{"compound": "clean Ir(111)", "system": "I atom (bonded to 3 Ir of the surface) of reacted HI (split into I (on Ir) and H (on Ir)), adsorbed at a surface density of 0.98 × 10¹⁴ per cm²", "method": "PBEsol ΔSCF on r2SCAN+rVV10 geometries", "remark": "not checked against measurements; other products may be lower", "core-level I 3d5/2 binding-energy shift (relative to I bonded to H in gaseous HI, after adding the adsorbate-free surface's work function) [eV]": -1.92}
{"compound": "hydroxylated monoclinic HfO2(-111), with 2.3 terminal OH and 2.3 bridging OH per nm²", "system": "I atom (bonded to Hf of the surface; accepting an H bond from O) of reacted HI (split into I (on Hf) and H (on O)), coverage 0.76 per nm²", "method": "r2SCAN ΔSCF on r2SCAN+rVV10 geometries", "remark": "not checked against measurements; other products may be lower", "core-level I 3d5/2 binding-energy shift (relative to I bonded to H in gaseous HI) [eV]": -3.93, "initial-state part of the I 3d5/2 shift (relative to I bonded to H in gaseous HI) [eV]": -1.83, "final-state (screening) part of the I 3d5/2 shift (relative to I bonded to H in gaseous HI) [eV]": -2.10}
{"compound": "clean Ru(0001)", "system": "I atom (bonded to 3 Ru of the surface; one of 2 alike) of reacted SiH2I2 (split into Si (on Ru), 2 × H (on Ru) and 2 × I (on Ru)), adsorbed at a surface density of 0.99 × 10¹⁴ per cm²", "method": "PBEsol ΔSCF on r2SCAN+rVV10 geometries", "remark": "not checked against measurements; other products may be lower", "core-level I 3d5/2 binding-energy shift (relative to I bonded to Si in gaseous SiH2I2, after adding the adsorbate-free surface's work function) [eV]": -1.52}
{"compound": "clean Cu(111)", "system": "I atom (bonded to C, and to 2 Cu of the surface) of intact adsorbed CH3I, adsorbed at a surface density of 1.14 × 10¹⁴ per cm²", "method": "RPBE ΔSCF on r2SCAN+rVV10 geometries", "remark": "not checked against measurements", "core-level I 3d5/2 binding-energy shift (relative to I bonded to C in gaseous CH3I, after adding the adsorbate-free surface's work function) [eV]": -1.56}
{"compound": "Si(100)(2×1) with 0.5 ML OH and 0.5 ML H paired on each dimer, with OH confined to one side of the row", "system": "I atom (bonded to Hf; one of 4 alike) of intact adsorbed HfI4, adsorbed at a surface density of 0.85 × 10¹⁴ per cm²", "method": "HSE06 ΔSCF on r2SCAN+rVV10 geometries", "remark": "not checked against measurements", "core-level I 3d5/2 binding-energy shift (relative to I bonded to Hf in gaseous HfI4) [eV]": -2.21}
{"compound": "bare NiAl(110)", "system": "I atom (bonded to Ti, and to Ni of the surface; one of 2 alike) of intact adsorbed TiI4, coverage 1.08 per nm²", "method": "PBEsol ΔSCF on r2SCAN+rVV10 geometries", "remark": "not checked against measurements; at best metastable, as a reacted form is lower", "core-level I 3d5/2 binding-energy shift (relative to I bonded to Ti in gaseous titanium tetraiodide, after adding the adsorbate-free surface's work function) [eV]": -1.66}
{"compound": "α-cristobalite SiO2(101) with 4.9 single silanols per nm²", "system": "I atom (in H2ISi; bonded to Si; accepting an H bond from O) of the adsorbed product of the step O-H* + SiH2I2 → O-SiH2I* + HI, coverage 0.61 per nm²", "method": "r2SCAN ΔSCF on r2SCAN+rVV10 geometries", "remark": "not checked against measurements; the product may have lower forms", "core-level I 3d5/2 binding-energy shift (relative to I bonded to Si in gaseous SiH2I2) [eV]": -0.40, "initial-state part of the I 3d5/2 shift (relative to I bonded to Si in gaseous SiH2I2) [eV]": 0.10, "final-state (screening) part of the I 3d5/2 shift (relative to I bonded to Si in gaseous SiH2I2) [eV]": -0.50}
{"compound": "bare RuAl(110)", "system": "I atom (bonded to Si, and to Ru of the surface; one of 2 alike) of intact adsorbed SiH2I2, coverage 1.00 per nm²", "method": "PBEsol ΔSCF on r2SCAN+rVV10 geometries", "remark": "not checked against measurements; at best metastable, as a reacted form is lower", "core-level I 3d5/2 binding-energy shift (relative to I bonded to Si in gaseous SiH2I2, after adding the adsorbate-free surface's work function) [eV]": -1.20}
{"compound": "hydroxyl-covered (0001) face of alpha-Al₂O₃ bearing 15.3 bridged OH groups per square nanometre", "system": "I atom (bonded to Si; accepting 2 H bonds from O; one of 2 alike) of intact adsorbed SiH2I2, adsorbed at a surface density of 0.73 × 10¹⁴ per cm²", "method": "r2SCAN ΔSCF on r2SCAN+rVV10 geometries", "remark": "not checked against measurements", "core-level I 3d5/2 binding-energy shift (relative to I bonded to Si in gaseous SiH2I2) [eV]": -3.35, "initial-state part of the I 3d5/2 shift (relative to I bonded to Si in gaseous SiH2I2) [eV]": -2.24, "final-state (screening) part of the I 3d5/2 shift (relative to I bonded to Si in gaseous SiH2I2) [eV]": -1.11}
{"compound": "OH-terminated amorphous InGaZnO₄ (6.9 OH nm⁻²)", "system": "I atom (bonded to Si; accepting 2 H bonds from O) of intact adsorbed SiH2I2, adsorbed at a surface density of 0.86 × 10¹⁴ per cm²", "method": "r2SCAN ΔSCF on r2SCAN+rVV10 geometries", "remark": "not checked against measurements; one small patch, and a learned potential made the glass; the surface is metastable, as it has a lower form; at best metastable, as a reacted form is lower", "core-level I 3d5/2 binding-energy shift (relative to I bonded to Si in gaseous SiH2I2) [eV]": -2.51, "initial-state part of the I 3d5/2 shift (relative to I bonded to Si in gaseous SiH2I2) [eV]": -1.26, "final-state (screening) part of the I 3d5/2 shift (relative to I bonded to Si in gaseous SiH2I2) [eV]": -1.25}
{"compound": "clean W(110)", "system": "I atom (bonded to 3 W of the surface; one of 2 alike) of reacted SiH2I2 (split into SiH2 (on W) and 2 × I (on W)), adsorbed at a surface density of 0.88 × 10¹⁴ per cm²", "method": "r2SCAN ΔSCF on r2SCAN+rVV10 geometries", "remark": "not checked against measurements; other products may be lower", "core-level I 3d5/2 binding-energy shift (relative to I bonded to Si in gaseous SiH2I2, after adding the adsorbate-free surface's work function) [eV]": -1.38, "initial-state part of the I 3d5/2 shift (relative to I bonded to Si in gaseous SiH2I2, after adding the adsorbate-free surface's work function) [eV]": 1.62, "final-state (screening) part of the I 3d5/2 shift (relative to I bonded to Si in gaseous SiH2I2, after adding the adsorbate-free surface's work function) [eV]": -3.00}
{"compound": "clean Mo(110)", "system": "I atom (bonded to 3 Mo of the surface; one of 2 alike) of reacted SiH2I2 (split into Si (on Mo), 2 × H (on Mo) and 2 × I (on Mo)), adsorbed at a surface density of 0.89 × 10¹⁴ per cm²", "method": "r2SCAN ΔSCF on r2SCAN+rVV10 geometries", "remark": "not checked against measurements; other products may be lower", "core-level I 3d5/2 binding-energy shift (relative to I bonded to Si in gaseous SiH2I2, after adding the adsorbate-free surface's work function) [eV]": -1.81, "initial-state part of the I 3d5/2 shift (relative to I bonded to Si in gaseous SiH2I2, after adding the adsorbate-free surface's work function) [eV]": 1.09, "final-state (screening) part of the I 3d5/2 shift (relative to I bonded to Si in gaseous SiH2I2, after adding the adsorbate-free surface's work function) [eV]": -2.90}
{"compound": "TiN(111), with a full layer of O in the places of the next N, and H on one O in three", "system": "I atom (bonded to Hf; accepting an H bond from O; one of 4 alike) of intact adsorbed HfI4, coverage 1.08 per nm²", "method": "PBEsol ΔSCF on r2SCAN+rVV10 geometries", "remark": "not checked against measurements; an idealized termination", "core-level I 3d5/2 binding-energy shift (relative to I bonded to Hf in gaseous HfI4, after adding the adsorbate-free surface's work function) [eV]": -3.35}